When the first transition state in the aqueous cleavage of the Si-C bond of SiF3-CH3 (a cluster model of a low-k organosilicate) by water (6 further explicit waters, in pure water, associative path; at this point: Si-O forms) is calculated with ωB97M-V/SMD//B3LYP-D4, the Si–C(leaving group) Wiberg bond index is 0.85, the IAO atomic charge at the Si centre is 2.01 e, the charge of the departing C atom in the intrinsic atomic orbital basis is -0.95 e and the Wiberg index for the partially formed Si-O bond is 0.06.
We ran r2SCAN on Mo_i in amorphous GeSe (midgap Fermi level) (remark: not checked against measurements; a learned potential made the glass; no lower charge was tried) and found that its preferred charge state is 0.00 e.
When thermal ALD of molybdenum films on Mo(321) from Mo(C6H6)2, with H2 as the second reactant (doses: 10 Pa for 2 s then 100 Pa for 10 s, with 5 s purges) is calculated with a mean-field microkinetic model on rev-vdW-DF2 (worse than guessing on published processes) (remark: this model missed its lab check; every site acts as a step edge in the model; the precursor already loosens a ligand as it lands; the model has no sink for the precursor's carbon, so any that stays limits growth; saturation is unsure, as dense layers rebuild the surface; no growth of Mo, with solid MoC favoured; that may be false, as this functional puts deposition too far uphill), the net number of Mo atoms deposited per unit area per cycle at 100 °C is 0.0071 atoms/nm².
We ran rev-vdW-DF2 on the bond-breaking step that turns adsorbed AlH2 into adsorbed AlH plus hydrogen adatom on Al/Ru-terminated RuAl(110) and found that its breaking Al-H bond distance at the TS is 2.51 Å, its modulus of the imaginary harmonic frequency of the transition structure on a rigid slab is 389 1/cm, its q_ads(TS), net Bader charge is 0.83 e and its ΔZPE‡ (forward) is -0.05 eV.
When one impact of a neutral 25 eV Ar atom on fluorinated (-111) surface of monoclinic HfO2 with 18.3 fluorine atoms per square nanometer (incident at 55° from the normal, on a line that passes 1.85 Å from F 1.2 Å above the top and 0.91 Å from F 0.9 Å above the top, slab at 0 K, at the moment of the greatest force on the projectile) is calculated with r2SCAN molecular dynamics (remark: one trajectory, not a mean), the force experienced by the projectile is 16.5 eV/Å, the projectile–F nearest-neighbor distance is 1.73 Å and the depth of the projectile relative to the highest host atom (positive below, negative above) is -2.23 Å.
We ran r2SCAN+rVV10 on a shorted capacitor of monoclinic (P21/c) Hf0.5Zr0.5O2 (001) between RuAl(110) electrodes (8 cation planes thick, ordered alloy, clamped to the polar phase's lattice, twofold axis a along the polar phase's long axis, CsCl-type RuAl strained to fit the film, abrupt single-domain model, at the wider of its two interfaces) (remark: not checked against measurements) and found that its areal density of Zr(film)–Ru(electrode) contacts is 6.3 per nm², its minimum distance between Zr in the film and Ru in the electrode is 3.03 Å, its interatomic distance averaged over Zr(film)···Ru(electrode) contacts is 3.22 Å, its areal density of Zr(film)–Al(electrode) contacts is 3.8 per nm², its minimum distance between Zr in the film and Al in the electrode is 3.22 Å and its interatomic distance averaged over Zr(film)···Al(electrode) contacts is 3.26 Å.
When an O atom (bonded to 3 In at 2.05 to 2.12 Å) in In2O3 (amorphous) (melt-quench model no. 6, without defects) is calculated with r2SCAN with semicore states (remark: such values missed their lab check; a learned potential made the glass), the ¹⁷O quadrupolar coupling constant C_Q is 4.06 MHz.
When an In atom (bonded to 6 O; 3.32 Å from the defect) at an O vacancy with one H 2.6 Å away (charge -1; as H on metal; the missing O was bonded to 3 In; the metals nearest to the vacant site are In at 1.7 Å, In at 1.8 Å, In at 2.3 Å, In at 3.1 Å and Ga at 3.4 Å) in amorphous In-Ga-Zn-O (In:Ga:Zn = 2:1:1) is calculated with r2SCAN (remark: not checked against measurements; a learned potential made the glass; it may ionize in a larger cell; metals trap two of the electrons, and in HSE06 such forms are almost never as stable as charge +1; without the cell's charged background, about 0.2 eV higher per unit of positive charge; with the core hole its sign may differ), the initial-state chemical shift of the In 1s binding energy from its mean in the defect-free film is -0.47 eV and the change in the atom's initial-state In 1s binding energy on introducing the defect is -0.10 eV.
When a S–N defect pair (S(O)–N(O)) in alpha-quartz SiO2 (charge 0, spin 1/2, about C1 symmetry, nucleus: O with 2 Si at 1.60 to 1.61 Å, 5.37 Å from the atom with the most spin) is calculated with HSE06, the ¹⁷O isotropic hyperfine coupling constant is -2.39 MHz, the anisotropic part b of the ¹⁷O hyperfine interaction (A∥ = a_iso + 2b) is -1.44 MHz, the nuclear quadrupole coupling constant of ¹⁷O is -5.40 MHz, the asymmetry parameter η is 0.24, the spin density integrated over the atom's Voronoi cell is 0.008 electrons and the PAW-sphere p spin population of the atom is 0.006 electrons.
We ran harmonic transition-state theory on r2SCAN+rVV10//rev-vdW-DF2 on Al(CH3)3(ads) → Al(CH3)2(ads) + CH3(ads) on Cl-covered Ru(0001), initial Cl coverage 5.9 atoms nm⁻² (1.02 nm² surface supercell) (remark: the same calculation in rev-vdW-DF2 missed its lab check on clean surfaces' barriers; may be too fast, as any rise to the separated fragments isn't counted) and found that its log10(k1/s⁻¹), forward step, T = 200 °C is 11.0, its log10(k1/s⁻¹), forward step, T = 300 °C is 11.3, its log10(k1/s⁻¹), forward step, T = 400 °C is 11.6 and its decadic logarithm of the reactive sticking coefficient at 300 °C in the absence of blocking by the layer is 0.0.
When a vacancy–In defect pair (V(N)–In(Ga)) in wurtzite GaN (charge +2, spin 1/2, about Cs symmetry, nucleus: Ga with 3 N at 1.88 Å, 3.38 Å from the atom with the most spin) is calculated with PBEsol on HSE06 geometries (remark: the isotropic part lacks core polarization), the ⁶⁹Ga isotropic hyperfine coupling is -17.8 MHz and the b(⁶⁹Ga) (axial hf term, A∥ = a + 2b) is 12.5 MHz.
We ran r2SCAN+rVV10 on the reaction Hf-O + H2 → Hf-H + H-O of one molecule with one Hf-O bond in amorphous phase of HfAl2O5 (reaction at the bond whose TS lies lowest of those examined) (remark: barely checked against measurements; a learned potential made the glass; probably about 0.2 eV too low, to judge by coupled cluster on molecules; the search is unsure in glasses with a metal; the attacked bond doesn't fully break; includes the molecule's move from another atom, where it may react more easily) and found that its reaction barrier measured from the molecule's most stable state beside the bond is 0.53 eV.
When a Ge dangling bond (backed by two Si and one Ge) near the interface of SiO2 on relaxed Si0.5Ge0.5(001) (0.6 Å into the Si0.5Ge0.5 from interface 2) is calculated with HSE06 (remark: one site in one model; one charge is only metastable; this method failed its lab check on Si and SiC), the ε(+1/0) − E_VBM, Si0.5Ge0.5 is -0.34 eV.
We ran PBEsol on HSE06 geometries on a Ti–Sc defect pair (Ti(Al)–Sc(Al)) in wurtzite AlN [P63mc] (charge 0, spin 1/2, about Cs symmetry, nucleus: Al with 4 N at 1.87 to 1.90 Å, 3.16 Å from the atom with the most spin, mean of 2 alike) and found that its quadrupole coupling constant CQ(²⁷Al) is 1.65 MHz and its spin density integrated over the atom's Voronoi cell is 0.005 electrons.
When subsurface O migration toward the (111) surface of Cu (subsurface (up to 2.15 Å deep) → surface, most stable site of each, for the weakest-bound O at 5.9 atoms/nm² (3/cell), others still adsorbed) is calculated with r2SCAN+rVV10 on rescaled rev-vdW-DF2 geometries (remark: not checked against measurements; a host atom moved far off its site; the saddle leads to a state with another adatom moved), the overall barrier height excluding zero-point energy is 0.25 eV.
We ran r2SCAN ΔSCF on an O atom (neighbours Ga at 1.84 Å (which has 4 O), Zn at 1.90 Å (4 O), Zn at 1.96 Å (4 O); 3.99 Å from the defect) at an O vacancy holding two H (charge 0; as two H on metals; the missing O was bonded to 4 Zn; nearest metals Zn at 1.6 Å, Zn at 2.1 Å, Zn at 2.1 Å, Zn at 2.7 Å and Zn at 3.5 Å) in amorphous Ga-Zn oxide (Ga:Zn = 1:5) (remark: not checked against measurements; a learned potential made the glass; includes a lasting rearrangement of the glass) and found that its O 1s XPS binding energy shift vs. the mean over O atoms in the defect-free film is 0.09 eV.
We ran r2SCAN on O diffusion along the Σ19 (116)[1-10] symmetric tilt grain boundary in bcc W (remark: this method missed its lab check) and found that its substitutional oxygen energy relative to the most stable oxygen state there is 0.96 eV and its energy of the O interstitial relative to the lowest-energy O configuration there is 0.00 eV.
We ran r2SCAN on interstitial C at the Σ5 (310)[001] symmetric tilt grain boundary in fluorite CoSi2 (with 1.12 solute atoms per square nanometre) (remark: not checked against measurements; a lower structure may exist) and found that its lowest segregation energy relative to the same kind of site in bulk CoSi2 (negative if bound) is -1.33 eV.
We ran r2SCAN+rVV10 on a free-standing (111) slab of polar orthorhombic (Pca21) Hf0.5Zr0.5O2 with 10 cation layers (P ∥ c, alternating Hf/Zr planes, 1 × (OH⁻ on the P+ face, H⁺ on the P− face) adsorbed per 45 Å²) (remark: the same calculation in HSE06 missed its lab check; sensitive to the arrangement of H; the k-mesh can miss a band edge) and found that its ionisation energy I from bulk Ev at the surface with positive bound charge is 7.17 eV and its bulk-referenced IP on the negative side of the polarization is 6.22 eV.
When an O atom (bonded to 1 In, 1 Ga and 1 Zn; 2.96 Å from the defect) at an O vacancy (charge 0; the missing O was bonded to 2 In, 1 Ga and 1 Zn; nearest metals Ga at 1.5 Å, In at 2.1 Å, In at 2.6 Å, Zn at 2.9 Å and Zn at 3.0 Å) in amorphous In-Ga-Zn-O (In:Ga:Zn = 3:2:1) is calculated with r2SCAN (remark: not checked against measurements; a learned potential made the glass; with the core hole its sign may differ), the initial-state chemical shift of the O 1s binding energy from its mean in the defect-free film is -0.12 eV and the change in the atom's initial-state O 1s binding energy on introducing the defect is -0.19 eV.
When a Zn atom (neighbours O at 1.93, 1.99, 2.01 and 2.05 Å; nearest metal In at 3.07 Å) in a-InZnO (In:Zn = 5:1) (melt-quench model no. 7, without defects) is calculated with r2SCAN ΔSCF (remark: not checked against measurements; a learned potential made the glass), the Zn 2p XPS binding energy shift vs. the mean over Zn atoms in the defect-free film is 0.21 eV.
When gaseous IrCp(PH3) (name: (cyclopentadienyl)(phosphine)iridium) is calculated with G0W0@ωB97X-D3(BJ)//ωB97X-D3(BJ) (remark: not checked against measurements), the vertical ionization energy from occupied level 1 (counted from the HOMO, degenerate levels as one) is 6.5 eV, the vertical ionization energy from occupied level 2 (counted from the HOMO, degenerate levels as one) is 6.5 eV, the vertical ionization energy from occupied level 3 (counted from the HOMO, degenerate levels as one) is 7.2 eV, the vertical ionization energy from occupied level 4 (counted from the HOMO, degenerate levels as one) is 7.4 eV, the vertical ionization energy from occupied level 5 (counted from the HOMO, degenerate levels as one) is 8.0 eV and the vertical ionization energy from occupied level 6 (counted from the HOMO, degenerate levels as one) is 8.2 eV.
When an unsupported (-111) nanosheet comprising 6 cationic layers of m-ZrO2 (P21/c) (clean surfaces, 1 Mg substituting for Zr and 1 O vacancy per 44 Å² cell, dopants in the central layers) is calculated with one-shot HSE06 on r2SCAN+rVV10 orbitals and geometries (remark: not checked against measurements; the k-mesh can miss a band edge), the IE (higher-E_vac face) is 7.60 eV, the depth of the valence band maximum below the lower of the two surface vacuum levels is 7.46 eV, the electron affinity referenced to the higher of the slab's two vacuum levels is 2.80 eV, the electron affinity of the surface with the lower vacuum level is 2.66 eV and the theoretical energy gap (counting any surface states) is 4.80 eV.
When the gas-phase conversion of SiCl3OCH3 to SiCl2(OCH3)2 via protonolysis by CH3OH with release of HCl is calculated with ωB97X-D3(BJ), the first reactant's reacting Si–Cl bond length is 2.03 Å, the MBO of the reacting Si–Cl bond in reactant 1 is 1.21, the Si Hirshfeld charge (first reactant) is 0.40 e, the R_H–O (reacting bond in reactant 2) is 0.96 Å and the H-O Mayer BO (reacting bond, reactant 2) is 0.98.
When CH3C(CH2)CH3 on Al-terminated ZrAl3(110) with the ZrAl₃-type (D0₂₃) structure is calculated with optB88-vdW//rev-vdW-DF2 (remark: the same calculation in rev-vdW-DF2 missed its lab check on binding energies), the harmonic free energy of adsorption at 10 Pa and 200 °C is 0.34 eV, the harmonic free energy of adsorption at 10 Pa and 300 °C is 0.61 eV and the harmonic free energy of adsorption at 10 Pa and 400 °C is 0.88 eV.
When gaseous Sc(NCO)3 (name: tris(isocyanato)scandium) is calculated with CCSD(T)//ωB97X-D3(BJ) (remark: not checked against measurements), the vertical IE is 10.87 eV, the first adiabatic ionization energy is 10.52 eV, the VEA is 1.54 eV, the AEA is 1.86 eV and the vertical electron detachment energy of the anion is 2.29 eV.
When a Pb dopant on a Zn site (Pb(Zn)) in zinc-blende ZnSe [F-43m] (overall spin moment 1 μB when the defect charge is +1, 0 μB when it is 0) is calculated with HSE06, the donor level (+1/0) above Ev is 0.91 eV and the donor level (+1/0) below Ec is 1.51 eV.
When a C atom (bonded to 3 H and C; one of 6 alike) of intact adsorbed W(NtBu)2(NMe2)2 on distorted form of the adsorbate-free c-TaN(100) surface (coverage = 0.65/nm2) is calculated with r2SCAN ΔSCF on r2SCAN+rVV10 geometries (remark: not checked against measurements; the thin slab distorts; the surface is metastable, as it has a lower form; the slab is probably too thin, so it may be 0.4 eV off; at best metastable, as a reacted form is lower; a bond of the surface opens; the hole is probably overscreened in this small cell; a charge-transfer final state, so the main line may lie higher), the core-level C 1s binding-energy shift (relative to C bonded to 3 H and C in gaseous W(NtBu)2(NMe2)2, after adding the adsorbate-free surface's work function) is -0.62 eV and the final-state (screening) part of the C 1s shift (relative to C bonded to 3 H and C in gaseous W(NtBu)2(NMe2)2, after adding the adsorbate-free surface's work function) is -1.12 eV.
We ran r2SCAN on Si3Ge (P-4m2) with Bi on 1.56% of the Ge sites (1.9×10²⁰ cm⁻³) (ordered alloy, periodic array of neutral dopants, at the undoped r2SCAN lattice, no spin-orbit coupling) (remark: not checked against measurements; the sampled k-points may miss some valleys) and found that its Fermi energy above the conduction band edge for jellium doping of the pure host to the same electron density is 0.225 eV.
When Si–O bond cleavage in the gallium silicate cluster model SiF3–OGa(OH)2(H2O) by F⁻ in aqueous solution (associative attack at 1 molar etchant, with 3 more water molecules included explicitly) is calculated with LC-ωPBE-D3(BJ)/SMD//B3LYP-D4 (remark: this method missed its lab check; includes the metal's uptake of water; the metal may hold too few waters; forms with a further bridge, which can be much lower, were left out), the Gibbs free energy of the reactant complex relative to the separated reactants at 25 °C is -6.7 kJ/mol, the Gibbs free energy change at 25 °C from the separated reactants to transition state 1 (Si-F bond-forming step) is 11.3 kJ/mol, the G_rel of the 1st intermediate (adduct, T = 25 °C, referenced to separated reactants) is -28.4 kJ/mol, the ΔG of TS2 vs. separated reactants (H transfer, 25 °C) is -16.4 kJ/mol, the Gibbs free energy of the second intermediate (adduct) relative to the separated reactants at 25 °C is -22.2 kJ/mol and the relative Gibbs energy of the third transition state (Si-O bond formation, 25 °C, separated reactants = 0) is -1.0 kJ/mol.
When a recoil event initiated on the selenium sublattice of Se2 W1 (2H, bonded to 3 W, 150 atoms at 0 K, r2SCAN+rVV10 lattice, kick [0.7 0.3 -1 0.48], 31° off bond, 0.9 Å impact parameter with the Se atom 4.6 Å ahead) is calculated with r2SCAN molecular dynamics, the max. KE of any other atom (E_PKA = 6.91 eV) is 2.1 eV, the max. KE of any other atom (E_PKA = 11.9 eV) is 3.9 eV, the max. KE of any other atom (E_PKA = 20.6 eV) is 6.6 eV, the max. KE of any other atom (E_PKA = 24.8 eV) is 7.7 eV, the max. KE of any other atom (E_PKA = 29.7 eV) is 8.9 eV and the max. KE of any other atom (E_PKA = 35.7 eV) is 10.2 eV.
We ran r2SCAN+rVV10 on H-terminated Ge(111) (one H per top Ge) with 1.6 O per nm² adsorbed (surface unit cell of 1.25 nm²) and found that its mean Bader charge of added O bonded to 1 Ge and 1 H is -1.20 e, its mean r_O–Ge for added O bound to 1 Ge and 1 H is 1.807 Å and its ⟨d_O–H⟩ for added O with 1 Ge and 1 H neighbors is 0.965 Å.